La2ScAlS6 in P21/c, (001) surface, ending in half a plane of La2S2 over 2 S, ScAl, 2 S and La2S2, from the bulk band edges | r2SCAN meta-GGA | electron affinity 2.87 eV